Simulation summary

transition-state theory on rev-vdW-DF2//r²SCAN+rVV10 run on a-HfO2 slab with 6.7 surface OH per nm², reaction O-H* + HfCl4 → O-HfCl3* + HCl at a full inhibitor layer of pyrrole (bound by pyrrole + OH* → C4H4N* + H2O; 3.3 per nm²), less one molecule per cell,, 1.19 nm² periodic slab, gas held at 10 Pa (remark: not checked against measurements; one patch of a glass that a learned potential made; with estimated vibrations) finished: Arrhenius activation energy of the surface reaction starting from the adsorbed state at 250 °C = 1.31 eV, common logarithm of the forward reaction rate coefficient (per second, from the adsorbed state) at 250 °C = 0.5, log10 of the reverse rate constant in s⁻¹ at 250 °C = 10.3, log10 of the reaction probability at 250 °C = -0.1
transition-state theory on HSE06-D3(BJ)//r²SCAN+rVV10 run on amorphous Si3N4 film surface with NH2 and NH site densities of 4.3 and 4.3 nm⁻², respectively, reaction N-H* + HfCp(NMe2)3 → N-Hf(C5H5)(NMe2)2* + HNMe2 (HfCp(NMe2)3 = (cyclopentadienyl)tris(dimethylamido)hafnium) at a full inhibitor layer of pivalic acid (bound by tBuCOOH + NH2* → C5H9O2* + NH3; 3.4 per nm²), less one molecule per cell,, 1.16 nm² periodic slab, gas held at 10 Pa (remark: not checked against measurements; from a constrained structure, not a true saddle; its edge-sharing tetrahedra may be unusually reactive; one patch of a glass that a learned potential made; the slab has a lower form; with estimated vibrations) finished: Arrhenius activation energy of the surface reaction starting from the adsorbed state at 250 °C = 3.91 eV, common logarithm of the forward reaction rate coefficient (per second, from the adsorbed state) at 250 °C = -26.7, log10 of the reaction probability at 250 °C = -38.6
transition-state theory on HSE06-D3(BJ)//r²SCAN+rVV10 run on amorphous SiO2 with 4.1 OH per nm², reaction O-H* + RuCp2 → O-Ru(C5H5)* + CpH (RuCp2 = bis(cyclopentadienyl)ruthenium) at a full inhibitor layer of (dimethylamino)trimethylsilane (bound by SiMe3(NMe2) + H* → SiC3H9* + C2H7N; 2.8 per nm²), 1.45 nm² cell, gas at 10 Pa (remark: not checked against measurements; one patch of a glass that a learned potential made; the slab has a lower form; with estimated vibrations) finished: Arrhenius activation energy of the surface reaction starting from the adsorbed state at 250 °C = 4.16 eV, common logarithm of the forward reaction rate coefficient (per second, from the adsorbed state) at 250 °C = -28.5, log10 of the reverse rate constant in s⁻¹ at 250 °C = 5.0, log10 of the reaction probability at 250 °C = -40.5
transition-state theory on rev-vdW-DF2//r²SCAN+rVV10 run on clean copper (111) surface, reaction C4H10O3P* + H2 → BuPO3H2 + H* at a full inhibitor layer of butylphosphonic acid (bound by BuPO3H2 → PC4H10O3* + ½ H2; 5.4 per nm²), 1.48 nm² periodic slab, gas held at 10 Pa (remark: r2SCAN+rVV10 missed its lab check on layers' densities and losses; includes a rearrangement of the surface; other bonds change too; the saddle may be that of another motion; the top comes before the co-reactant splits) finished: Arrhenius activation energy of the surface reaction starting from the adsorbed state at 250 °C = 1.05 eV, common logarithm of the forward reaction rate coefficient (per second, from the adsorbed state) at 250 °C = -0.8